At the r2SCAN on HSE06 geometries level, Ag on Zn's site next to Mg on Zn's site in wurtzite ZnO [P63mc] (charge 0, spin 1/2, about C1 symmetry, nucleus: O with 1 Mg at 1.92 Å, 2 Zn at 1.97 to 1.99 Å and 1 Ag at 2.09 Å, 2.09 Å from the atom with the most spin) (remark: in a test radical the isotropic part was over 25% off the all-electron value) shows a ¹⁷O isotropic hyperfine coupling constant of -23.9 MHz and an electron–nuclear dipolar coupling constant T for ¹⁷O (A∥ = A_iso + 2T) of -22.7 MHz.
At the RPBE//rev-vdW-DF2 level, Si2Cl6 adsorbed on Si-terminated tetragonal MoSi2(112) precovered with 3.0 (Cp) per nm² (1.65 nm² cell) (remark: the same calculation in rev-vdW-DF2 missed its lab check on clean surfaces; the search may have missed a lower arrangement of the layer; the clean surface's cell may differ in width) shows a ΔΔE_ads vs. clean surface (positive = weaker binding) of 0.05 eV.